clean (10-10) surface of AlN, reaction N2H4 → NHNH2* + H* (dissociative adsorption), 0.93 nm² supercell; r2SCAN+rVV10 (remark: this method missed its lab check on barriers); E_a from the adsorbed state: 0.07 eV; apparent activation energy (TS relative to the separated reactants): -2.61 eV; activation energy of the reverse reaction: 0.70 eV
hydrogenated amorphous silicon (a-Si:H) containing 10% hydrogen (H12Si108 supercell), reaction Si-Si + HBr → Si-Br + H-Si of one molecule with one Si-Si bond, for the bond with the lowest-energy transition state found; rev-vdW-DF2 on r2SCAN+rVV10 geometries (remark: barely checked against measurements; a learned potential made the glass; probably about 0.2 eV too low, to judge by coupled cluster on molecules; the molecule may have easier ways to react; the attacked bond doesn't fully break); activation barrier ΔE‡ referenced to the molecule's most stable precursor state at the bond: 0.23 eV